DFT results

Crystal, Symmetry, Case, Functional, Remark, Result
amorphous SiO2 with 4.1 OH per nm², -, "band of the antisymmetric deformation of CH3 bonded to N (4 modes per cell) at the reacting site after the step O-H* + SiMe3(NMe2) → O-SiMe2(NMe2)* + CH4, 1.5 nm² cell", DFT (PBEsol), "such values missed their lab check in r2SCAN+rVV10; one small patch, and a learned potential made the glass; the product may have lower forms", intensity-weighted band centre (harmonic) 1424 cm^-1
amorphous oxide with a metal composition of In:Ga:Zn = 3:1:2, -, "O atom (bonded to 2 In, 1 Ga and 1 Zn; 2.67 Å from the defect) at interstitial H (charge -1; as H on metal; nearest metals Zn at 1.7 Å, Zn at 1.7 Å, In at 3.0 Å, In at 3.2 Å and Ga at 3.3 Å)", HSE06 on r2SCAN geometries, such values missed their lab check; a learned potential made the glass; the structure isn't a minimum in HSE06; usually not the lowest form at this charge; includes a lasting rearrangement of the glass, C_Q(¹⁷O) 3.82 MHz
the gas-phase dissociation C6F14 → CF3CFCF2CF2CF2CF3 + F, -, parent molecule: perfluorohexane, PBE0-D3(BJ)//ωB97X-D3(BJ), not checked against measurements, bond dissociation energy D_0 4.69 eV
adsorbate-free Mo(110), -, "C atom (in C8H13Pt; bonded to H and 2 C, and to 2 Mo of the surface) of the adsorbed product of the step Pt(MeCp)Me3 → Pt(MeCp)Me2* + Me*, coverage 0.89 per nm²", RPBE ΔSCF on r2SCAN+rVV10 geometries, not checked against measurements; the product may have lower forms, "core-level C 1s binding-energy shift (relative to C bonded to H, 2 C and Pt in gaseous Pt(MeCp)Me3, 1.43, 1.43 and 2.33 Å from its heavy neighbours, after adding the adsorbate-free surface's work function) -1.28 eV"
h-BN, -, Ga on the B site, r2SCAN+rVV10, -, number of unpaired electrons in the +1 charge state 1; number of unpaired electrons in the 0 charge state 0.0; number of unpaired electrons in the -2 charge state 0.0
cyclo[CH2CHCHCHCHCHCHCH]_ad + O_ad → cyclo[CCHCH2CHCHCHCHCH]_ad + OH_ad on the (111) surface of Cu, -, -, harmonic transition-state theory on RPBE//rev-vdW-DF2, -, "log10 of the forward rate constant in s⁻¹ at 200 °C, per site at unit coverages 3.9; log10 of the forward rate constant in s⁻¹ at 300 °C, per site at unit coverages 5.5; log10 of the forward rate constant in s⁻¹ at 400 °C, per site at unit coverages 6.6; base-10 logarithm of the per-site reverse rate constant in s⁻¹ at 300 °C and unit coverages 7.5"
interstitial B at the coincidence interface of Al3Sc(111) with N-terminated WC-type TaN(0001), -, "one solute atom per 0.87 nm², matched at 1:4 surface cells, rotated by 0°, TaN strained by -1.6% and -1.6%", DFT (r2SCAN), "not checked against measurements; an idealized interface, with no sites tried inside the TaN; the conductor would break within itself first; the fracture surfaces are metastable", "E_seg^FS, interstitial solute from bulk Al3Sc to the TaN fracture surface (negative = bound) -3.46 eV"
NiSi2, Fm-3m, "free-standing 1.26 nm thick (100) film, 9 atomic layers, both faces Si-terminated", DFT (r2SCAN), -, Fermi-level DOS per atom 0.332 states/(eV atom)
a 6-atom Sb cluster on bare α-Al2O3(0001), -, unreacted with the surface, rev-vdW-DF2, the same calculation in r2SCAN+rVV10 missed its lab check; the flat form isn't level, energy of the heaped or upright form less the flat-lying form -0.63 eV
gas-phase reaction SiCl3(CH2CH2CH3) + HOSiH2OSiH2OH → SiCl2(CH2CH2CH3)(OSiH2OSiH2OH) + HCl, -, second reactant: a molecular model of a pair of neighbouring silanols; surface modeled: silica, ωB97M-V//ωB97X-D3(BJ), -, Eckart-barrier tunneling enhancement factor at the highest saddle point at 100 °C 1; Eckart-barrier tunneling enhancement factor at the highest saddle point at 200 °C 1; Eckart-barrier tunneling enhancement factor at the highest saddle point at 300 °C 1; Eckart-barrier tunneling enhancement factor at the highest saddle point at 400 °C 1
gas-phase reaction ZnH(OiPr) → Zn(OiPr) + H, -, -, a collision-limit estimate on ωB97M(2)//PBE0-D3(BJ), not checked against measurements, log₁₀ of the upper-bound high-pressure-limit rate coefficient in s⁻¹ at 200 °C -21.0; log₁₀ of the upper-bound high-pressure-limit rate coefficient in s⁻¹ at 300 °C -14.5; log₁₀ of the upper-bound high-pressure-limit rate coefficient in s⁻¹ at 400 °C -9.8
Al3YN4, #8, "Cr on the Al site, an ordered alloy, on the 2a site with 4 N neighbours at a mean 1.95 Å", DFT (r2SCAN), -, QTAIM charge of the Cr atom with the defect in the +3 charge state 1.86 e; QTAIM charge of the Cr atom with the defect in the +2 charge state 1.80 e; QTAIM charge of the Cr atom with the defect in the +1 charge state 1.70 e; QTAIM charge of the Cr atom with the defect in the 0 charge state 1.53 e; QTAIM charge of the Cr atom with the defect in the -1 charge state 1.25 e
gaseous GaMe2Ph, -, name: dimethyl(phenyl)gallium, PBE0-D3(BJ)//ωB97X-D3(BJ), not checked against measurements, vertical ionization potential 8.92 eV; IP_ad 8.30 eV; adiabatic electron affinity (EA_a) 0.13 eV; anion VDE 0.88 eV
amorphous oxide with a metal composition of In:Ga:Zn = 5:1:3, -, "O atom (bonded to 3 In and 1 Zn; to 3 In without the defect; 3.86 Å from the defect) at interstitial H (charge -1; as a hydroxyl; nearest metals Zn at 2.4 Å, Zn at 2.4 Å, In at 2.7 Å, In at 2.7 Å and Ga at 2.7 Å)", DFT (r2SCAN), "not checked against measurements; a learned potential made the glass; it may ionize in a larger cell; metals trap two of the electrons, and in HSE06 such forms are almost never as stable as charge +1; without the cell's charged background, about 0.2 eV higher per unit of positive charge; with the core hole its sign may differ", "initial-state chemical shift of the O 1s binding energy from its mean in the defect-free film -0.09 eV; ΔE_B(O 1s, initial state) with respect to the same site in the defect-free cell 0.45 eV"
tetragonal (P42/nmc) ZrO2 doped with 12.5 at.% Ge (cation basis), -, "stress-free, one quasi-random Zr28Ge4O64 cell", r2SCAN+rVV10, "the tetragonal cell is distorted, and is tetragonal only on average", mean Born charge of germanium 4.20 e; mean Born charge of zirconium 5.38 e; mean Born charge of oxygen -2.62 e
reaction chd* → cyclo[CH2CHCHCHCHCH]* + H* on Si-terminated Mo5Si3(110), -, "chd: 1,3-cyclohexadiene", harmonic transition-state theory on rev-vdW-DF2, "this method missed its lab check on barriers; the barrier may be too low, as DFT didn't follow the whole path", "log10(k_f/s⁻¹) at 200 °C 4.1; log10(k_f/s⁻¹) at 300 °C 5.7; log10(k_f/s⁻¹) at 400 °C 6.9; base-10 logarithm of the per-site reverse rate constant in s⁻¹ at 300 °C and unit coverages 6.1; log10 γ at 300 °C, γ = reaction probability per gas-surface collision 0.0"
amorphous Ga-Zn mixed oxide with a molar Ga-to-Zn ratio of 5:1, -, "Ga atom (bonded to 5 O; 3.60 Å from the defect) at interstitial H (charge -1; as H on metal; nearest metals Ga at 1.6 Å, Ga at 2.4 Å, Ga at 2.9 Å, Ga at 3.0 Å and Zn at 3.1 Å)", HSE06 on r2SCAN geometries, such values missed their lab check; a learned potential made the glass; usually not the lowest form at this charge, nuclear quadrupole coupling constant C_Q of ⁷¹Ga 13.8 MHz
hexagonal 2H-MoSe2 (P63/mmc) with Mo sites 3.12% occupied by V (5.0×10²⁰ dopants/cm³), -, "bulk layered crystal, periodic array of neutral dopants, at the undoped r2SCAN+rVV10 lattice, no spin-orbit coupling", TASK on r2SCAN+rVV10 geometries, the same calculation in HSE06 missed its lab check, "calculated host band gap change from the same number of free holes alone (jellium countercharge, no dopant atoms) 0.005 eV"
an isolated pair of neutral H and F atoms, -, "lowest electronic state found, head-on collision, by centre-of-mass energy", scalar-relativistic LDA, not checked against measurements, closest-approach distance at 1 eV 0.599 Å; closest-approach distance at 3 eV 0.574 Å; closest-approach distance at 10 eV 0.515 Å; closest-approach distance at 30 eV 0.4216 Å; closest-approach distance at 100 eV 0.2938 Å; closest-approach distance at 300 eV 0.1782 Å
the gas-phase dissociation MoCl4(NCMe)⁺ → MoCl3(NCMe)⁺ + Cl, -, NCMe: acetonitrile, ωB97M-V//ωB97X-D3(BJ), not checked against measurements, ΔE of dissociation at 0 K 2.15 eV
diffusion of the interstitial C along the Σ3 (111)[1-10] symmetric tilt grain boundary in CsCl-type RuAl, -, -, DFT (r2SCAN), not checked against measurements, "migration energy along [1-10] 1.00 eV; migration energy along [11-2] 1.00 eV; lowest-direction migration energy relative to bulk -0.72 eV; migration barrier in the easiest direction minus the bulk's, plus the segregation energy -0.34 eV"
"substrate-free ZrO2 film 6 cation layers thick, cut parallel to the (001) plane of the monoclinic P21/c crystal", -, with 1 × (O added as a peroxide) on each face per 27 Å² cell, one-shot HSE06 on r2SCAN+rVV10 orbitals and geometries, this method missed its lab check; the k-mesh can miss a band edge, ionization energy from the bulk VBM averaged over both surfaces 8.29 eV
binding of C10H8N2 to [Ru(H2O)6]³⁺ in water to give [Ru(C10H8N2)(H2O)4]³⁺ and 2 H2O, -, "ligand, in any protonation state: 2,2′-bipyridine", ωB97M-V/SMD//B3LYP-D4 with 12 explicit outer waters, this method missed its lab check; the method's mean absolute error on like measurements is 1.8 log units, log K for binding at 25 °C 17.4; standard-state reaction Gibbs free energy (25 °C) -99.4 kJ mol⁻¹
process MoF3Cl(g) + e⁻ → MoF3(g) + Cl⁺(g) + 2e⁻, -, -, CCSD(T)//ωB97X-D3(BJ), not checked against measurements, thermochemical threshold at 0 K 16.12 eV